DFT results

With rev-vdW-DF2, we obtain for H adatom on Al/Co-terminated CoAl(110) with 3.3 PF₃ per nm² preadsorbed (slab cell with a surface area of 0.91 nm²) a net adsorbate charge (Bader partitioning of the electron density) of -0.40 e, an adsorption-induced work function shift Δφ of -0.02 eV and an ω_max of the adsorbate (harmonic) of 1151 cm^-1. With r²SCAN+rVV10, we obtain for AlN (101̄0) slab with every top Al bonded to one OH and every top N to one H, after swapping 4.3 OH/nm² for Br (0.93 nm² slab cell) (remark: the starting surface has a lower form) a valence band maximum of the slab's upper half relative to vacuum of -6.52 eV and a CBM of the slab's upper half vs. vacuum of -2.25 eV. Calculations on the La–S complex (La_Hf–S_O) in m-hafnium oxide (charge 0, spin 1/2, on the O site with 3 Hf at a mean 2.08 Å, about C1 symmetry, nucleus: O with 3 Hf at 2.10 to 2.15 Å, 2.55 Å from the atom with the most spin) with r²SCAN on HSE06 geometries (remark: this charge is never the stable one; the sign means little, as η is near 1) yield an e²qQ/h for ¹⁷O of 1.31 MHz. Calculations on an O atom (bonded to 4 Hf at 2.05 to 2.64 Å; 3.0 Å from the defect's centre; 5.6 Å into the amorphous HfO2 from the other interface) at an O vacancy with added F (charge +1; 5.5 Å into the amorphous HfO2 from the interface) in a stack of amorphous HfO₂ on an amorphous In₂O₃ substrate with HSE06 (remark: one small model of the interface) yield a net charge on O from ground-state IAO population analysis of -0.77 e. With r2SCAN, we obtain for a Ga atom (bonded to 5 O; 2.45 Å from the defect) at an O vacancy holding two H (charge +2; as one H on metal and a hydroxyl; the missing O was bonded to 2 Ga and 1 Zn; nearest metals Ga at 1.7 Å, Ga at 1.9 Å, Zn at 2.3 Å, Zn at 2.7 Å and Ga at 3.4 Å) in amorphous Ga-Zn-O with Ga:Zn = 1:1 (remark: such values missed their lab check; a learned potential made the glass) a ⁷¹Ga NMR quadrupolar coupling parameter C_Q of -19.2 MHz and an EFG asymmetry parameter η of 0.77. Calculations on an In atom (bonded to 5 O; to 6 O without the defect; 3.47 Å from the defect) at interstitial H (charge -1; as H on metal; nearest metals In at 1.8 Å, In at 3.1 Å, In at 3.4 Å, In at 3.5 Å and In at 3.5 Å) in a-InGaZnO (In:Ga:Zn = 4:1:1) with r2SCAN (remark: such values missed their lab check, which had only other elements; a learned potential made the glass; usually not the lowest form at this charge) yield a ¹¹⁵In quadrupolar coupling constant C_Q of 210 MHz and an EFG asymmetry parameter η of 0.47. With RPBE + transition-state theory with a kT/h prefactor, we obtain for a regular Hf–O bond near the a-HfO₂/monolayer WSe₂ interface (2.4 Å into the amorphous HfO2 from interface 1, total charge 0, reaction: Hf-O + HF → Hf-F + H-O) (remark: one path at one site in one model; not checked against measurements) a log10(kf/s⁻¹) with zero-point energy correction at 125 °C of -0.7, a log10(kf/s⁻¹) with zero-point energy correction at 400 °C of 5.1, a log10 of the ZPE-corrected reverse rate constant in s⁻¹ at 125 °C of -0.9 and a log10 of the ZPE-corrected reverse rate constant in s⁻¹ at 400 °C of 5.0. Calculations on the S–vacancy complex (S_As–V_Ga) in zinc-blende gallium arsenide (F4̄3m, no. 216) (charge 0, spin 1, about Cs symmetry, nucleus: As with 3 Ga at 2.44 to 2.46 Å, with the most spin, mean of 2 alike) with PBEsol on HSE06 geometries (remark: the ground state is unsure) yield a quadrupole coupling constant e²qQ/h of ⁷⁵As of 23.9 MHz and an integrated spin magnetization in the atom's Voronoi volume of 0.294 electrons. Calculations on the etch step *GaF + HF(g) → *GaF-F + H (on 1 As) (HF splitting its H-F bond; once the site has reacted with 1 HF) on (110) face of In₀.₅Ga₀.₅As with no preadsorbed species (A_cell = 1.46 nm²) with rev-vdW-DF2//r²SCAN+rVV10 (remark: not checked against measurements; a higher saddle may lie on the way; the alloy is an ordered stand-in) yield a reaction barrier measured from the adsorbed initial state of 1.03 eV, a saddle-point energy relative to the separated-reactant asymptote of 0.07 eV and an Ea,rev of 0.26 eV. With r²SCAN+rVV10, we obtain for a surface W atom (bonded to H and 10 W; level with the adsorbate-free surface's top heavy atom; one of 3 alike) beside reacted SiH2(NEt2)2 (split into C8H21N2Si (on W) and H (on W)) on bare W(110) (coverage 0.67 per nm²) (remark: other products may be lower) a d(W–H) of 2.03 Å, a smallest bond length d(W–W) of 2.69 Å and a d_max(W–W) of 3.14 Å. Calculations on Mg on Al's site next to Y on Al's site in α-Al2O3 (R-3c) (charge +2, spin 3/2, about C1 symmetry, nucleus: O with 3 Al at 1.87 to 2.02 Å, 4.75 Å from the atom with the most spin) with DD-PBE0 on HSE06 geometries yield an isotropic hyperfine parameter a for ¹⁷O of -17.0 MHz, a ¹⁷O dipolar hyperfine coupling T (A∥ = a_iso + 2T) of -38.2 MHz, an e²qQ/h for ¹⁷O of -12.5 MHz and an integrated spin magnetization in the atom's Voronoi volume of 0.720 electrons. With r²SCAN+rVV10, we obtain for the band of the umbrella of CH3 bonded to N (6 modes per cell) at the reacting site after the step Ge-O-H* + Hf(NMe2)4 → Ge-O-Hf(NMe2)3* + HNMe2 (earlier: GeCl4 binds at O-H and loses Cl as HCl, then H2O replaces the grafted group's Cl with OH, releasing HCl (three times)) on (101) surface of α-cristobalite SiO₂ with 4.9 Q³ silanols/nm² (1.6 nm² per periodic cell) (remark: not checked against measurements; the product may have lower forms) an integrated IR absorption intensity per cell, polarised along the surface normal of 1.8 km/mol.